First-principles data

Q: What does HSE06@PBE give for the (10-10) surface of InAlO3 in P63/mmc (8.5 Å film)?
A: The ionization energy is 6.99 eV.